Calculated properties

crystal & space group & method & volumetric mass density [g/cm3] & E$_{hull}$ (compound itself excluded from the hull) [meV per atom] & DOS at the Fermi level [per eV per atom] \\
\hline
Co$_3$ZnAl$_2$ & P4/mmm & DFT-PBEsol & 7.29 & 11 & 0.34 \\